Simulation summary

- rhombohedral Al2PBi (R3m), ε_biax = +1.5% in the (11-20) plane: DFT-PBE N(E) within ~0.2 eV of EF 0.063 states/eV per atom, strain energy 4.049 meV/atom, ⟨σ∥⟩ (tension positive) 1.601 GPa
- trigonal HfSeTe (P3m1): r2SCAN+rVV10 N(E) within ~0.2 eV of EF 0.140 states/eV per atom
- trigonal BaSi2 (P-3m1): DFT (r2SCAN) N(E) within ~0.2 eV of EF 0.275 states/eV per atom, average Fermi velocity 5.723 10⁵ m/s
- orthorhombic FePtPdNi (Pmmm): DFT-PBE N(E) within ~0.2 eV of EF 0.879 states/eV per atom, average Fermi velocity 3.079 10⁵ m/s, spin polarisation of the electronic states near the Fermi level -56.81 %, maximum site-projected spin moment 3.190 Bohr magnetons